ordered In₀.₆Al₀.₄As₀.₂P₀.₈ (space group Cm)
functional: GFN1-xTB (tight binding)
V/N: 24 Å³/atom

PdBr2 (space group C2/c), Te substituting for Br, 6.25% Te
functional: PBE+D3(BJ)
lattice parameter along the a axis: 12.41 angstrom
lattice parameter b: 3.976 angstrom
unit-cell edge length c: 6.732 angstrom
mean dopant-site bond length (CN = 2): 2.533 angstrom
volume change per atom: -1.403 %

GaAuTe₂ (space group R3m), (112̄0) surface, film 4.5 angstroms in thickness
functional: PBE
electron affinity (EA): 3.8 eV

Ag5CuSn2 (space group P21/m), Bi substituting for Sn (next to 11 Ag and 1 Cu), 25% Bi
functional: PBEsol
lattice parameter along the a axis: 5.994 angstrom
lattice parameter b: 4.679 angstrom
unit-cell edge length c: 10.21 angstrom
mean dopant-site bond length (CN = 12): 3.008 angstrom
volume change per atom: 2.409 %

Hf2ZrS2Se4 (space group Cm), sheet, 1 layer
functional: r2SCAN+D3(BJ)
mean NN distance: 2.600 angstrom
thickness between the outermost atoms: 3.164 angstrom
lattice parameter along the a axis: 6.458 angstrom
lattice parameter b: 11.19 angstrom

Si₂CGe (space group P6₃mc), neutral v_Si (3-fold site), pure-element reservoirs, 32-atom supercell
functional: PBE+D3(BJ)
remark: doubtful: it includes the strain energy of another functional's geometry
E_form: -1.1 eV

HfSnSe4 (space group C2/m), sheet, 2 layers
functional: HSE06@PBE
calculated minimum vertical band gap: 1.707 eV

antimony trisulfide (Sb₂S₃) (space group R3̄m)
functional: PBE+D3(BJ)
ΔEf: -0.4 eV/atom
measured: Sb2S3 (amorphous, orange): formation enthalpy = -36 kcal/mol (298 K)

Zr2BC (space group R-3m)
functional: AM05
ΘD (elastic): 599.5 K

rhenium ditelluride (ReTe₂) (space group Pa3̄)
functional: MACE-MPA-0 (machine-learned potential)
V/N: 23 Å³/atom

RuAl, (110) film, about 12 Å thick
functional: r2SCAN
work function: 4.8 eV

AlScBaB₂O₇ (space group R3)
functional: PBE
mean high-frequency relative permittivity: 2.643
zero-frequency electronic refractive index (directional average): 1.626
optical birefringence (extraordinary minus ordinary): -0.046